Calculated properties

r²SCAN+rVV10 shifted to the HSE06 gap run on CsYHgSe3 (Cmcm, orthorhombic) finished: static index of refraction (electronic only) = 2.43, high-frequency dielectric constant = 5.88, refractive index at a wavelength of 589 nm = 2.63, birefringence Δn at long wavelengths = 0.206, 589 nm birefringence = 0.291, optical absorption edge at 1 μm⁻¹ (direct transitions only) = 2.46 eV
r²SCAN+rVV10 run on La4Ni3Sb8 (P-4m2, tetragonal) finished: real part of the relative permittivity at 633 nm = 0.08, imaginary part of the dielectric function at 633 nm = 9.0
r2SCAN meta-GGA run on Pd5AgTe (P4/mmm) finished: volume = 17.2 Å3/atom
r²SCAN+rVV10 run on Ca2Au2BiSb (Pm, monoclinic) finished: mean Ca Bader volume = 14.0 Å3, mean Au Bader volume = 29.1 Å3, mean Bi Bader volume = 36.5 Å3, mean Sb Bader volume = 34.5 Å3
r²SCAN+rVV10 shifted to the HSE06 gap run on CsCdAuSe2 (Cmme) finished: real part of the refractive index for E ∥ a at 589 nm = 2.49, refractive index at 589 nm for light polarized along b = 2.50, refractive index for 589 nm light polarised parallel to the c-axis = 2.54
r2SCAN meta-GGA run on MgZrBi (P4/nmm, tetragonal) finished: formation energy = -0.44 eV/atom
r²SCAN+rVV10 run on CsInGa2Cl8 (P-3, trigonal) finished: number of 5p electrons per cesium atom in filled states = 6.0, occupied Cs 5p band center relative to the valence band maximum = -6.94 eV, number of 5s electrons per indium atom in filled states = 2.0, occupied In 5s band center relative to the valence band maximum = -1.55 eV, number of 5p electrons per indium atom in filled states = 0.7, number of 4s electrons per gallium atom in filled states = 0.9
r2SCAN meta-GGA run on Pd9AuZn2 (P4/mmm, tetragonal) finished: volume-specific absorption cross-section σ_abs/V of a small sphere in H₂O (400–700 nm) = 19 μm²/μm³, volume-specific absorption cross-section σ_abs/V of a small sphere in H₂O (700–1350 nm) = 3.9 μm²/μm³
r²SCAN+rVV10 run on TlPbSbCl6 (P-31c, trigonal) finished: electron density-of-states effective mass = 0.78 m₀, CB effective density of states at 300 K = 1.7e+19 per cm³, energy difference between the first and second conduction bands = 0.15 eV, hole effective mass = 0.83 m₀, hole density-of-states effective mass = 0.79 m₀, hole effective density of states (Nv) at 300 K = 1.8e+19 per cm³
r2SCAN meta-GGA run on LaCu2GeSi (I4mm) finished: number of 4s electrons per germanium atom in filled states = 1.4, occupied Ge 4s band centre relative to E_F = -8.92 eV, number of 4p electrons per germanium atom in filled states = 3.2, occupied Ge 4p band centre relative to E_F = -3.10 eV, number of 3p electrons per silicon atom in filled states = 3.1, occupied Si 3p band centre relative to E_F = -3.23 eV
r2SCAN meta-GGA run on CrPd6Sn (P4/mmm, tetragonal) finished: number of 5p electrons per tin atom in filled states = 2.4, occupied Sn 5p band centre relative to E_F = -4.30 eV
r²SCAN+rVV10 run on Rb2CaMgSb2 (P-4m2, tetragonal) finished: formation energy = -0.86 eV/atom
r2SCAN meta-GGA run on Ta2MoSi6 (C222, orthorhombic) finished: elastic constant C44 = 157 GPa, elastic constant C55 = 155 GPa, elastic constant C66 = 162 GPa
r²SCAN+U run on Fe5O3F7 (C2, monoclinic) finished: formation energy = -2.25 eV/atom
r²SCAN + SOC run on aluminium nitride (AlN) (P42/mnm, tetragonal) finished: valence-band spin splitting Δ_v = 0.00 meV, valence-band spin-splitting constant = 0.00 eV Å, spin splitting Δ_CB = 0.00 meV, spin-splitting coefficient α for conduction electrons = 0.00 eV Å
HSE06 hybrid DFT run on SrAcScO4 (I4mm, tetragonal) finished: calculated min. direct gap = 4.94 eV, calculated energy gap including spin-orbit interaction = 4.83 eV, calculated minimum vertical band gap in the presence of SOC = 4.85 eV